Compound & System & Functional & Remark & O 1s core ionization energy (relative to the vacuum level of the surface with no adsorbate, calibrated using one experimental peak) [eV] & E$_B$(O 1s) − E$_B$(substrate O 1s) [eV] & Initial-state term of ΔE$_B$(O 1s) relative to the substrate line [eV] & Final-state contribution to the O 1s core-level shift relative to the substrate peak [eV] \\
\hline
HfO$_2$(001) (monoclinic, fluorinated, bridging F: 7.6 nm⁻²) & O atom (bonded to C, and to Hf of the surface) of intact adsorbed HCOOH, coverage = 0.95/nm2 & r2SCAN ΔSCF on r2SCAN+rVV10 geometries & its lab check passed, but had no case like this; one of several forms of this termination; the surface is metastable, as it has a lower form & 538.68 & 2.25 & 0.76 & 1.49 \\